formula	symmetry	method	Seebeck coefficient α at 900 K without doping [μV/K]
CuInS2	Pna21, orthorhombic	HSE06 with spin–orbit coupling	-508